When the reaction HfI4 → HfI4* (between the inhibitors) at a full inhibitor layer of 3-hexyne (bound by hexyne → C6H9* + ½ H2; 3.2 per nm²), less one molecule per cell, on bare (0001) face of ruthenium (at a gas pressure of 10 Pa, in a 1.57 nm² simulation cell) is calculated with transition-state theory on r²SCAN+rVV10 (remark: not checked against measurements; from a constrained structure, not a true saddle; the inhibitors move aside, over an unknown barrier; the top may be a constrained point on the way into the layer; with estimated vibrations), the activation energy for reaction out of the adsorbed state from the Arrhenius equation at 250 °C is 0.37 eV, the base-10 logarithm of the Arrhenius A factor for reaction from the adsorbed precursor state in s⁻¹ at 250 °C is 13.4, the log10 k_fwd (k_fwd in s⁻¹, adsorbed reactant) at 250 °C is 9.8, the log kb (base 10, backward reaction, s⁻¹) at 250 °C is -16.0 and the log10 of the probability of reaction per gas-surface collision at 250 °C is -3.7.
We ran transition-state theory on HSE06-D3(BJ)//r²SCAN+rVV10 on the reaction [C8H17S]* + Mo(CO)6 → [C8H17S]Mo(CO)5* + CO at a full inhibitor layer of 1-octanethiol (bound by OctSH + OH* → C8H17S* + H2O; 4.5 per nm²), less one molecule per cell, on amorphous Al2O3 with 7.2 OH/nm² (at a gas pressure of 10 Pa, in a 1.11 nm² simulation cell) (remark: not checked against measurements; an unconfirmed saddle; one patch of a glass that a learned potential made; the slab has a lower form; with estimated vibrations) and found that its activation energy for reaction out of the adsorbed state from the Arrhenius equation at 250 °C is 2.74 eV, its log10 k_fwd (k_fwd in s⁻¹, adsorbed reactant) at 250 °C is -14.2, its log kb (base 10, backward reaction, s⁻¹) at 250 °C is -1.8 and its log10 of the probability of reaction per gas-surface collision at 250 °C is -26.8.
When the reaction OH* + Hthd → thd* + H2O (Hthd = 2,2,6,6-tetramethyl-3,5-heptanedione (enol)) on methylated a-SiO2 representing SiOCH, with surface densities of 2.8 nm⁻² for Si-CH3 and 1.4 nm⁻² for OH (at a gas pressure of 10 Pa, in a 1.45 nm² simulation cell) is calculated with transition-state theory on ωB97M-V//r²SCAN+rVV10 (remark: r2SCAN+rVV10 missed its lab check on sticking probabilities; a higher saddle may lie on the way; one patch of a glass that a learned potential made; the slab may have a lower form), the activation energy for reaction out of the adsorbed state from the Arrhenius equation at 250 °C is 1.82 eV, the log10 k_fwd (k_fwd in s⁻¹, adsorbed reactant) at 250 °C is -5.8 and the log10 of the probability of reaction per gas-surface collision at 250 °C is -14.6.
When the reaction N-H* + MoO2Cl2 → N-MoO2Cl* + HCl at a full inhibitor layer of phenol (bound by phenol → C6H5O* + H*; 1.7 per nm²) on amorphous Si3N4 with 4.3 NH2 and 4.3 NH per nm² (1.16 nm² cell, gas at 10 Pa) is calculated with transition-state theory on optB88-vdW//r²SCAN+rVV10 (remark: not checked against measurements; its edge-sharing tetrahedra may be unusually reactive; one patch of a glass that a learned potential made; the slab has a lower form; with estimated vibrations), the activation energy for reaction out of the adsorbed state from the Arrhenius equation at 400 °C is 1.25 eV, the log10 k_fwd (k_fwd in s⁻¹, adsorbed reactant) at 400 °C is 3.9, the log kb (base 10, backward reaction, s⁻¹) at 400 °C is 10.2, the EA (Arrhenius) for volatile product desorption at 400 °C is 0.50 eV, the log10 k_des (k_des in s⁻¹) for the gaseous product at 400 °C is 11.5 and the log10 of the probability of reaction per gas-surface collision at 400 °C is -3.0.
When the reaction Hf(NMe2)4 → C8H23HfN4* + H* (by C-H scission; Hf(NMe2)4 = tetrakis(dimethylamido)hafnium) at a full inhibitor layer of acetic acid (bound by AcOH → C2H3O2* + ½ H2; 7.4 per nm²), less one molecule per cell, on bare (110) face of tungsten (at a gas pressure of 10 Pa, in a 1.48 nm² simulation cell) is calculated with transition-state theory on rev-vdW-DF2//r²SCAN+rVV10 (remark: not checked against measurements; with estimated vibrations), the activation energy for reaction out of the adsorbed state from the Arrhenius equation at 250 °C is 2.14 eV, the log10 k_fwd (k_fwd in s⁻¹, adsorbed reactant) at 250 °C is -12.1 and the log10 of the probability of reaction per gas-surface collision at 250 °C is -28.0.
We ran transition-state theory on HSE06-D3(BJ)//r²SCAN+rVV10 on the reaction O-H* + HfCl4 → O-HfCl3* + HCl at a full inhibitor layer of iodoethane (bound by EtI → C2H5* + I*; 1.7 per nm²) on amorphous HfO2 with 6.7 OH/nm² (at a gas pressure of 10 Pa, in a 1.19 nm² simulation cell) (remark: not checked against measurements; one patch of a glass that a learned potential made; with estimated vibrations) and found that its activation energy for reaction out of the adsorbed state from the Arrhenius equation at 250 °C is 1.27 eV, its log10 k_fwd (k_fwd in s⁻¹, adsorbed reactant) at 250 °C is 0.8, its log kb (base 10, backward reaction, s⁻¹) at 250 °C is 9.4 and its log10 of the probability of reaction per gas-surface collision at 250 °C is -0.1.
We ran transition-state theory on optB88-vdW//r²SCAN+rVV10 on the reaction O-H* + RuCpEt(CO)2 → O-RuEt(CO)2* + CpH (RuCpEt(CO)2 = dicarbonyl(cyclopentadienyl)(ethyl)ruthenium) on TiN(111) with a full monolayer of O at the next-layer N lattice sites and 1/3 ML H bonded to O (at a gas pressure of 10 Pa, in a 0.93 nm² simulation cell) (remark: r2SCAN+rVV10 missed its lab check on sticking probabilities; from a constrained structure, not a true saddle; with estimated vibrations) and found that its activation energy for reaction out of the adsorbed state from the Arrhenius equation at 250 °C is 1.45 eV, its log10 k_fwd (k_fwd in s⁻¹, adsorbed reactant) at 250 °C is -2.3 and its log10 of the probability of reaction per gas-surface collision at 250 °C is -11.9.
When the reaction Ru(tmm)(CO)3 → C7H5O3Ru* + H* (by C-H scission; Ru(tmm)(CO)3 = tricarbonyl(trimethylenemethane)ruthenium) at a full inhibitor layer of butanethiol (bound by BuSH → C4H9S* + ½ H2; 5.4 per nm²), less one molecule per cell, on bare (111) face of platinum (at a gas pressure of 10 Pa, in a 1.67 nm² simulation cell) is calculated with transition-state theory on r²SCAN+rVV10 (remark: not checked against measurements; an unconfirmed saddle; with estimated vibrations), the activation energy for reaction out of the adsorbed state from the Arrhenius equation at 250 °C is 1.18 eV, the base-10 logarithm of the Arrhenius A factor for reaction from the adsorbed precursor state in s⁻¹ at 250 °C is 11.8, the log10 k_fwd (k_fwd in s⁻¹, adsorbed reactant) at 250 °C is 0.4, the log kb (base 10, backward reaction, s⁻¹) at 250 °C is 8.5 and the log10 of the probability of reaction per gas-surface collision at 250 °C is -12.8.